C₂₀H₁₆Cl₂O₄ (P1̄); r2SCAN with spin–orbit coupling; r2SCAN gap with the coupling 2.37 eV
Ba₄Sc₃O₁₀ (I4/mmm); r²SCAN; resistivity times mean free path along worst axis 45.6 ×10⁻¹⁶ Ω m²; spin polarisation of current -100 %
Au3InSb (Cmcm); r²SCAN; reflectance (450 nm) 57 %; reflectance (550 nm) 61 %; reflectance (633 nm) 62 %; reflectance (650 nm) 62 %
Ba₂GaSbO (P2₁/m); r2SCAN+rVV10 shifted to the HSE06 gap; refractive index at 589 nm (at 25° from c) 2.82; refractive index at 589 nm (at 11° from a) 3.47; refractive index at 589 nm (along b) 4.20
Mg₃IrSi₃ (C2/m); r²SCAN; states at the Fermi level per eV per atom of its element (Ir 5d) 0.38; states at the Fermi level per eV per atom of its element (Si 3p) 0.33
Cs₃VO(CO₃)(O₂)₂ (Cm); r²SCAN; energy above hull 48 meV/atom; cohesive energy 4.66 eV/atom; density 3.97 g/cm³
Cs₂GeVF₆ (Fm3̄m); HSE; calculated least direct gap 3.47 eV
Ho₃Cu₄Si₄ (Immm); r²SCAN; states at the Fermi level 0.20 per eV per atom